First-principles data

Q: What does r2SCAN give for a neutral hydrogen interstitial defect in NbWMo₁₄ in P4/mmm (supercell of 32 atoms)?
A: The density of states within about 0.4 eV of the Fermi level is 0.556 states/eV per atom.